Calculated properties

monoclinic Ga5N6Y (space group Cm)
functional: vdW-DF-C09
me*: 0.17 m₀

NiCo2Ag (space group P4/mmm)
functional: DFT (PBE)
ΔHf: 0.33 eV per atom

hexagonal Cl2Li2NbP2Ta (space group P-6m2)
functional: DFT (PBEsol)
near-Fermi-level density of states (DOS, window half-width ≈ 0.4 eV): 0.574 states/eV per atom

tetragonal ordered Sn0.125Ge0.125Si0.75 (space group P-42m), at 6 GPa
functional: SevenNet-0 (machine-learned potential)
volume per atom: 20.7 Å³ per atom

Pb3HfNb2O9 (space group P4/mmm)
functional: SevenNet-l3i5 (machine-learned potential)
volume per atom: 14.1 Å³ per atom

cubic AuBiCu2 (space group F-43m)
functional: PET-MAD-S 1.6 (machine-learned potential)
volume per atom: 17.9 Å³ per atom

ordered ReS1.5Se0.5, 2D sheet
functional: LDA+SOC
remark: doubtful
work function φ: 4.56 eV

monoclinic Mg3Ni4Si3 (space group Pm)
functional: DFT-LDA
near-Fermi-level density of states (DOS, window half-width ≈ 0.2 eV): 0.261 states/eV per atom